{"formula": "OH-terminated amorphous HfO2 (6.7 OH nm⁻²)", "case": "AsH3 adsorbed, A = 1.19 nm², P = 10 Pa", "xc": "transition-state theory on r2SCAN+rVV10", "remark": "not checked against measurements; one patch of a glass that a learned potential made", "log₁₀ of the equilibrium fractional surface coverage of the undissociated molecule at 250 °C, reactions excluded": -6.3}
{"formula": "dissociative ionization of gaseous ClF2 into ClF + F⁺ + 2 e⁻ by electron impact", "xc": "CCSD(T)//ωB97X-D3(BJ)", "remark": "not checked against measurements", "thermodynamic energy threshold E_thr at 0 K [eV]": 17.92}
{"formula": "Si–Si bond breaking by HF attack on SiH2(OH)-Si(SiH3)3 in water (cluster model for Si)", "case": "3 extra explicit H2O, [etchant] = 1 M, associative pathway", "xc": "LC-ωPBE-D3(BJ)/SMD//B3LYP-D4", "remark": "this method missed its lab check; in ωB97M-V/SMD it lies below a neighboring minimum, so is no barrier from that side", "free energy of the third activated complex (H transfer) relative to the sum of the individual reactant free energies at 25 °C [kJ mol⁻¹]": 55.9}
{"formula": "dissociative ionization of gas-phase C2H3Cl by electron impact to give CH2CCl⁺ + H + 2e⁻", "case": "parent molecule: chloroethylene", "xc": "PBE0-D3(BJ)//ωB97X-D3(BJ)", "thermodynamic energy threshold E_thr at 0 K [eV]": 12.63}
{"formula": "additional tungsten atom in the amorphous MoN matrix", "case": "atom relaxed after insertion at the largest voids, unweighted mean over sites", "xc": "r2SCAN meta-GGA", "remark": "not checked against measurements; a learned potential made the glass", "solution energy relative to bulk W [eV]": 0.78}
{"formula": "(2×1)-reconstructed Si(100) carrying one H on every dimer atom", "case": "etch step (*Si)SiF3 + H2O(g) → *SiH + SiF3(OH)(g) (H2O breaking the last Si-Si back bond; once the site has reacted with 2 HF), periodic surface cell, 1.18 nm² in area", "xc": "ωB97M-V//r2SCAN+rVV10", "remark": "not checked against measurements", "reactant adsorption energy before reaction (negative means binding) [eV]": -0.27, "ΔE_rxn (separated reactants → separated products) [eV]": -1.12, "reaction energy from the separated reactants to the adsorbed products, before desorption [eV]": -1.51, "product desorption energy [eV]": 0.39}
{"formula": "TaPt3", "sg": "P21/m", "case": "r2SCAN structure, axes a < b < c", "xc": "r2SCAN with spin–orbit coupling + Boltzmann transport with a constant mean free path", "remark": "the same calculation in r2SCAN missed its lab check; so anisotropic that a polycrystal's value can lie far from the mean", "1/(e·abs(mean R_H)) at 295 K [×10²² cm⁻³]": 1.28, "Hall mobility at 295 K normalized to a 1 nm mean free path [cm2/V·s]": 1.55}
{"formula": "Ru(chd)(CO) adsorbed on Al-terminated RuAl(100)", "case": "chd: 1,3-cyclohexadiene", "xc": "r2SCAN+rVV10//rev-vdW-DF2", "remark": "the same calculation in rev-vdW-DF2 missed its lab check", "formation energy relative to Ru(s), CH4(g), H2O(g) and H2(g) [eV]": 7.15}
{"formula": "hydroxylated (101) face of α-cristobalite (SiO2) bearing 4.9 Q³ silanols per nm²", "case": "etch step (*NH)(*O)2SiF + HF(g) → (*NH)(*O)SiF2 + *OH (HF breaking the Si-O back bond; NH in place of one of the site's O neighbours), simulation box with 1.63 nm² in-plane area", "xc": "r2SCAN+rVV10", "remark": "not checked against measurements", "E_ads of the reactant (negative if bound) [eV]": -0.69, "E_rxn (product minus isolated reactants) [eV]": 0.32, "ΔE_r for the best of the sites examined (separated reactants to product) [eV]": -0.42}
{"formula": "Gd-doped wurtzite GaN with Gd on 16.7% of cation sites", "case": "no applied stress, one SQS realization with cell contents Ga40Gd8N48, uniformly poled (one domain)", "xc": "r2SCAN meta-GGA", "remark": "not checked against measurements", "stiffness tensor element c11 [GPa]": 281, "stiffness tensor element c12 [GPa]": 127, "stiffness tensor element c13 [GPa]": 109, "stiffness tensor element c33 [GPa]": 286, "stiffness tensor element c44 [GPa]": 74}
{"formula": "one H2O molecule on free-standing graphene with a ten-atom hole (two fused rings) whose 8 rim atoms each carry one H", "case": "at the transition state for passing through", "xc": "r2SCAN+rVV10", "remark": "within the noise", "harmonic wavenumber of the guest with the sheet held still (8th highest mode, negative if imaginary) [cm-1]": -30, "real wavenumber along the path with the sheet held still [cm-1]": 39}
{"formula": "gas-phase reaction SiMe2(NMe2)2 + H2O → SiMe(NMe2)2(OH) + CH4", "xc": "transition-state theory on PBE0-D3(BJ)", "remark": "not checked against measurements; the barrier from the reactants' complex may be much higher", "log10 of the pseudo-first-order rate constant in s⁻¹ at 100 Pa of co-reactant and 200 °C": -18.8, "log10 of the pseudo-first-order rate constant in s⁻¹ at 100 Pa of co-reactant and 300 °C": -15.2, "log10 of the pseudo-first-order rate constant in s⁻¹ at 100 Pa of co-reactant and 400 °C": -12.7}
{"formula": "CH3CCCCH2* ⟶ CH2CCCCH2* + H* dissociation on the mixed Ru/Si-terminated (110) facet of RuSi (CsCl type)", "xc": "RPBE//rev-vdW-DF2", "activation energy (E_a) relative to the adsorbed reactant state [eV]": 0.94}
{"formula": "InGaZnO4 (amorphous)", "case": "In atom (neighbours O at 2.13, 2.17, 2.20 and 2.32 Å; nearest metal Zn at 2.97 Å; 2.26 Å from the defect) with the most spin in its sphere at an O vacancy (charge +1; the missing O was bonded to 2 In, 1 Ga and 1 Zn; nearest metals Zn at 2.2 Å, In at 2.3 Å, In at 2.3 Å, Ga at 2.5 Å and Zn at 3.3 Å)", "xc": "LAK on r2SCAN geometries", "remark": "a learned potential made the glass; the structure isn't a minimum in HSE06; it may ionize in a larger cell; this form is never the stable one in HSE06", "N_s↑ − N_s↓ in the atom's PAW sphere [electrons]": 0.160, "p component of the local spin magnetization in the PAW sphere [electrons]": 0.083, "d contribution to the atomic spin moment inside the PAW sphere [electrons]": -0.003}
{"formula": "amorphous 2:2:1 indium-gallium-zinc oxide", "case": "Zn atom (neighbours O at 1.92, 1.99, 2.00 and 2.01 Å; nearest metal Zn at 2.91 Å), quenched sample no. 7, free of defects", "xc": "r2SCAN meta-GGA", "remark": "not checked against measurements; a learned potential made the glass", "initial-state Zn 1s core-level shift (CLS) from the mean Zn binding energy in the defect-free film [eV]": -0.45}
{"formula": "gaseous MoO2Cl(NEtMe)", "case": "name: chloro(ethylmethylamido)dioxomolybdenum", "xc": "PBE0-D3(BJ)//ωB97X-D3(BJ)", "remark": "not checked against measurements; the ion is at best metastable", "adiabatic ionization energy (AIE) [eV]": 8.81}
{"formula": "the reaction Ru(MeCp)2(g) + 24 O3(g) → Ru(s) + 12 CO2(g) + 7 H2(g) + 24 O2(g)", "xc": "RPBE//rev-vdW-DF2", "remark": "this method missed its lab check, putting depositions too far uphill", "ΔE_el for the reaction [eV]": -82.27, "reaction free energy ΔG(T = 200 °C, p_i = 1 bar for each gas) [eV]": -94.76, "reaction free energy ΔG(T = 300 °C, p_i = 1 bar for each gas) [eV]": -97.21, "reaction free energy ΔG(T = 400 °C, p_i = 1 bar for each gas) [eV]": -99.62}
{"formula": "H-elimination step cyclo[CH(O)CHCHCHCHCH]* → cyclo[CCH(O)CHCHCHCH]* + H* on an Mo(111) slab", "xc": "r2SCAN+rVV10//rev-vdW-DF2", "remark": "the same calculation in rev-vdW-DF2 missed its lab check", "activation energy (E_a) relative to the adsorbed reactant state [eV]": 0.73}
{"formula": "reaction SiC* → C* + Si* on Si-terminated NiSi2(111)", "xc": "r2SCAN+rVV10//rev-vdW-DF2", "remark": "not checked against measurements", "reaction energy with each species adsorbed separately [eV]": 0.53}
{"formula": "surface reaction hfac(ads) + HCOOH(ads) → Hhfac(ads) + HCOO(ads) on Rh(211)", "case": "Hhfac: hexafluoroacetylacetone (enol), hfac: hexafluoroacetylacetonate", "xc": "optB88-vdW//rev-vdW-DF2", "remark": "not checked against measurements", "reaction energy with each species adsorbed separately [eV]": -0.71}
{"formula": "α-Al2O3", "sg": "R-3c", "case": "Cu-for-Al substitution (Cu_Al), charge +1, spin 1/2, about C1 symmetry, nucleus: O with 3 Al at 1.85 to 1.97 Å and 1 Cu at 1.94 Å, 1.94 Å from the atom with the most spin", "xc": "HSE06 hybrid DFT", "¹⁷O principal hyperfine coupling constant (smallest in magnitude) [MHz]": -16.9, "principal component of A(¹⁷O) with the second-largest magnitude [MHz]": -16.9, "principal component of A(¹⁷O) with the largest absolute value [MHz]": -98.7, "core-polarisation term of the isotropic ¹⁷O HFCC [MHz]": 22.0}
{"formula": "Cl⁺ elimination from SbCl3(NH3)⁺ in vacuum to yield SbCl2(NH3)", "xc": "ωB97M-V//ωB97X-D3(BJ)", "remark": "not checked against measurements", "E_diss at 0 K [eV]": 7.29}
{"formula": "Ga-doped wurtzite Al0.75Sc0.25N with Ga on 16.7% of cation sites", "case": "(0001) layer biaxially strained by 0%, one Al28Sc12Ga8N48 quasirandom cell, no configurational averaging", "xc": "DFT (PBEsol)", "remark": "not checked against measurements", "a lattice parameter [Å]": 3.232, "unit-cell dimension along the c axis [Å]": 5.050}
{"formula": "amorphous 1:4:1 indium-gallium-zinc oxide", "case": "O atom (bonded to 2 In and 1 Ga; 2.69 Å from the defect) at an O vacancy (charge 0; the missing O was bonded to 1 In and 2 Ga; nearest metals Ga at 1.3 Å, Ga at 1.6 Å, In at 2.2 Å, In at 3.4 Å and Ga at 3.4 Å)", "xc": "r2SCAN meta-GGA", "remark": "such values missed their lab check; a learned potential made the glass", "¹⁷O quadrupolar coupling constant C_Q [MHz]": 5.21, "quadrupolar asymmetry parameter η_Q": 0.38}